{"compound": "CoNiAl6", "space_group": "P-6m2", "system": "iron incorporated on the nickel sublattice (Fe(Ni)), 1 of 4 replaced", "method": "revTPSS", "density of states within about 0.4 eV of the Fermi level [states/eV per atom]": 0.294}
{"compound": "manganese disilicide (MnSi2)", "system": "film with its surfaces parallel to the (001) planes, roughly 15 Å in thickness, outermost Si sites occupied by Ge", "method": "DFT-r2SCAN", "density of states within about 0.2 eV of the Fermi level [states/eV per atom]": 0.420, "spin polarisation near the Fermi level [%]": -39.09, "largest spin moment on one atom [μB]": 2.458}